DFT results

PBE0-D3(BJ)//ωB97X-D3(BJ) run on the gas-phase ion-pair formation e⁻ + MoCpCl(CO) → MoCl(CO)⁺ + Cp⁻ + e⁻ (remark: not checked against measurements) finished: thermochemical threshold Eth(0 K) = 10.06 eV
r2SCAN-D4//ωB97X-D3(BJ) run on the gas-phase dissociative ionization e⁻ + Mo(iPrCp)2H2 → Mo(iPrCp)H2 + iPrCp⁺ (rearranged) + 2 e⁻ (remark: not checked against measurements) finished: thermochemical threshold Eth(0 K) = 11.81 eV